DFT results

Task: estimate the LDA result for Ba5Ga5Sn (space group P-6m2) (-2.4% biaxial strain in the (0001) plane).
Answer: density of states within about 0.4 eV of the Fermi energy 0.455 states/eV per atom

Task: estimate the PBEsol result for hexagonal CuGe2La2Pd (space group P-6m2, hexagonal) (remark: doubtful: the average over energy may be far from the value at the Fermi level itself, and can even change the other way).
Answer: density of states within about 0.2 eV of the Fermi energy 0.676 states/eV per atom

Task: estimate the r2SCAN result for tetragonal HfMo8 (space group I4/mmm, tetragonal).
Answer: density of states within about 0.2 eV of the Fermi energy 0.478 states/eV per atom, G_VRH 114.3 GPa, VRH Young's modulus 296.8 GPa, second-order elastic constant C11 433.3 GPa, second-order elastic constant C12 152.6 GPa and second-order elastic constant C13 144.1 GPa

Task: estimate the HSE06 result for tetragonal BCu4Ni2Ti2 (space group I4/mmm, tetragonal).
Answer: calculated E_gap 0.00 eV